{"formula": "tetragonal SmIr₄B₄", "sg": "P4₂/n", "xc": "r2SCAN", "DOS at the Fermi level [per eV per atom]": 0.25}
{"formula": "hexagonal Sc₆Ru₅Al₇", "sg": "P6₃/mcm", "xc": "r2SCAN", "calculated energy gap [eV]": 0.00}
{"formula": "monoclinic K₂Sb₄S₇", "sg": "C2/c", "xc": "r²SCAN+rVV10", "average atomic basin volume of potassium from Bader analysis [Å^3]": 20.7, "average atomic basin volume of antimony from Bader analysis [Å^3]": 24.6, "average atomic basin volume of sulfur from Bader analysis [Å^3]": 30.0}
{"formula": "hexagonal Zr₆RhP₂", "sg": "P6̄2m", "xc": "r2SCAN", "bare plasma frequency ωpl [eV]": 3.18, "square root of the mean-square Fermi velocity [×10⁵ m/s]": 2.79, "ρ0 × λ [×10⁻¹⁶ Ω m²]": 14.6, "plasma frequency along the direction where it is lowest [eV]": 2.54, "ħω_p (max) [eV]": 4.18, "ρλ product along the best axis [×10⁻¹⁶ Ω m²]": 9.10}